DFT results

We ran GGA-PBEsol on BiO6Sr2Ta (Fm-3m) and found that its calculated minimum direct band gap is 2.059 eV.
When LaSiTe3 (P-31m) is calculated with r2SCAN+D3(BJ), the unit cell dimension a is 7.571 Å, the cell parameter along the c axis is 7.355 Å, the calculated density is 5.000 g/cm3 and the avg. NN distance r_NN is 2.628 Å.